Simulation summary

Within r2SCAN-L, trigonal Ba3In3Ge2SbO14 (P321, trigonal) is found to have a calculated Eg (direct) of 2.925 eV.
orthorhombic CaHN (Pnma, orthorhombic) (lattice fixed to that of SrHN) was studied in evGW0@r2SCAN, where its calculated Eg (direct) equals 3.521 eV.
Within HSE06, trigonal Ba2SrAs2 (P-3m1, trigonal) ((0001) in-plane biaxial strain of -1.5%) is found to have a calculated Eg (direct) of 1.393 eV, a ΔE vs. the undeformed cell of 2.634 meV atom⁻¹ and an average in-plane stress (tensile positive) of -0.730 GPa.
Within HSE06, orthorhombic yttrium monoaluminate (Pnma, orthorhombic) (+2.4% uniaxial deformation along [100], cell otherwise fixed) is found to have a calculated Eg (direct) of 7.355 eV.
LiScAuIn (F-43m) was studied in mBJ, where its calculated Eg (direct) equals 1.024 eV.
trigonal GaB2P3 (P3m1, trigonal) was studied in HISS, where its calculated Eg (direct) equals 2.488 eV.
Within HISS+SOC, Cs4ZnP2 (R-3m) (+1.6% biaxial strain in the (0001) plane) is found to have a calculated Eg (direct) of 1.883 eV.
rhombohedral Cd2Zn2S3Se (R3m, rhombohedral) was studied in PBEsol, where its calculated Eg (direct) equals 1.080 eV.
Within HSE06, rhombohedral ordered BaS0.5Se0.5 (R-3m, rhombohedral) (lattice fixed to that of Pb2SSe) is found to have a calculated Eg (direct) of 2.513 eV.
Within r²SCAN, trigonal Ba3OS2 (P-3m1, trigonal) is found to have a calculated Eg (direct) of 2.558 eV.
Within rSCAN, tetragonal YScO2S (P4mm, tetragonal) is found to have a calculated Eg (direct) of 3.670 eV.
tetragonal Li2MgZnAs2 (P-4m2, tetragonal) was studied in HSE06, where its calculated Eg (direct) equals 1.812 eV.